a-Si3N4 with an areal density of 4.3 per nm² for NH2 and 4.3 per nm² for NH, Mo(CO)6 adsorbed on a full inhibitor layer of octylphosphonic acid (bound by OctPO3H2 + NH2* → PC8H18O3* + NH3; 4.3 per nm²), 1.16 nm² cell / transition-state theory on r²SCAN+rVV10 (remark: not checked against measurements; one patch of a glass that a learned potential made; the slab has a lower form; with estimated vibrations) / Arrhenius activation energy of molecular desorption at 250 °C: 0.38 eV / log10 of the pre-exponential factor for molecular desorption in s⁻¹ at 250 °C: 16.4 / log10 of the molecular desorption rate constant in s⁻¹ at 150 °C: 11.9 / log10 of the molecular desorption rate constant in s⁻¹ at 250 °C: 12.8
clean W(110), H2O adsorbed on a full inhibitor layer of CF3COOH (bound by CF3COOH → C2OF3* + O* + ½ H2; 3.4 per nm²), 1.48 nm² cell / transition-state theory on optB88-vdW//r²SCAN+rVV10 (remark: r2SCAN+rVV10 missed its lab check on layers' densities and losses) / Arrhenius activation energy of molecular desorption at 250 °C: 0.71 eV / log10 of the molecular desorption rate constant in s⁻¹ at 150 °C: 7.6 / log10 of the molecular desorption rate constant in s⁻¹ at 250 °C: 9.2 / log10 of the molecular desorption rate constant in s⁻¹ at 350 °C: 10.3 / log10 of the molecular desorption rate constant in s⁻¹ at 450 °C: 11.1
amorphous-like RuO2 layer on Ru(0001) with 3.8 surface OH per nm² (modelling Ru's native oxide), bis(ethylcyclopentadienyl)ruthenium adsorbed on a full inhibitor layer of bis(dimethylamino)dimethylsilane (bound by SiMe2(NMe2)2 + H* → SiC4H12N* + C2H7N; 1.9 per nm²), 1.57 nm² cell / transition-state theory on rev-vdW-DF2//r²SCAN+rVV10 (remark: not checked against measurements; its electronic state is in doubt; one patch of a glass that a learned potential made; with estimated vibrations) / Arrhenius activation energy of molecular desorption at 250 °C: 0.56 eV / log10 of the molecular desorption rate constant in s⁻¹ at 150 °C: 11.5 / log10 of the molecular desorption rate constant in s⁻¹ at 250 °C: 12.8
amorphous InGaZnO4 with 6.9 OH/nm², tricarbonyl(trimethylenemethane)ruthenium adsorbed on a full inhibitor layer of aniline (bound by aniline + OH* → C6H6N* + H2O; 4.3 per nm²), 1.16 nm² cell / transition-state theory on optB88-vdW//r²SCAN+rVV10 (remark: not checked against measurements; one patch of a glass that a learned potential made; the slab has a lower form; with estimated vibrations) / Arrhenius activation energy of molecular desorption at 250 °C: 0.62 eV / log10 of the molecular desorption rate constant in s⁻¹ at 150 °C: 10.2 / log10 of the molecular desorption rate constant in s⁻¹ at 250 °C: 11.6 / log10 of the molecular desorption rate constant in s⁻¹ at 350 °C: 12.5